{"formula": "Li3Sc(BO3)2", "sg": "P-1, no. 2", "xc": "DFT (PBEsol)", "high-frequency dielectric constant ε∞": 3.23, "lowest optical phonon frequency at Γ [cm⁻¹]": 71, "highest zone-centre phonon wavenumber with the longitudinal-optical (LO) correction [cm⁻¹]": 1381}
{"formula": "Tm2AlB6", "sg": "Pbam, no. 55", "case": "element: Al", "xc": "r2SCAN meta-GGA", "average Al 2p3/2 screening shift [eV]": 0.44}